When neutral H at an interstitial site in ScTl₂BiS₄ [P2/m, No. 10] (32-site supercell, all Δμ = 0 relative to the elemental phases) is calculated with r2SCAN, the defect formation energy is 1.68 eV. When a neutral Zn vacancy (5-fold site) in Ca3Cu3Zn8 [C2/m] (28-atom cell, from the pure elements) is calculated with SevenNet-0 (machine-learned potential), the defect formation energy is 0.85 eV. We ran HSE06 on a neutral Sc vacancy in Sc2AgGa2 [P4/mbm] (30-atom cell, from the pure elements) (remark: doubtful: it includes the strain energy of another functional's geometry) and found that its defect formation energy is 3.19 eV. When a neutral missing Si atom (site 4 of 5) in GeSi₅ [P-6m2, No. 187] (Ge-rich environment, 48 atoms per supercell) is calculated with r2SCAN+rVV10 (remark: doubtful: the cell, or its vacuum, may be too small for this result), the defect formation energy is 2.98 eV.